1. zinc-blende GeSi [F-43m, no. 216], O dopant on a Ge site (O_Ge), charge state -1, 1 unpaired e⁻, O relaxed off-site like an interstitial next to a vacancy, ordered model: HSE (remark: from a small supercell, whose images affect the defect strongly) on-site IFC of O (softest axis) 2.5 eV/Å², middle eigenvalue of the on-site force-constant matrix of O 5.0 eV/Å², on-site force constant of O along the stiffest direction 38.5 eV/Å²